Task: estimate the GGA-PBEsol result for randomly distributed substitutional W on Ir sites in AlIr (Pm-3m, No. 221) (2.8 defects per 100 lattice sites, i.e. 6% of the Ir sublattice).
Answer: typical nearest-neighbour W–W separation 4.40 Å, typical interatomic distance from tungsten to the closest iridium atom 3.02 Å, typical interatomic distance from tungsten to the closest aluminum atom 2.58 Å, typical nearest-neighbour Ir–Ir separation 2.97 Å, typical interatomic distance from iridium to the closest aluminum atom 2.58 Å and typical nearest-neighbour Al–Al separation 2.98 Å